DFT results

compound  symmetry  theory  mean interband ε2 from 800 to 2500 nm
Sc2AlB6  P6/mmm, no. 191  r²SCAN  24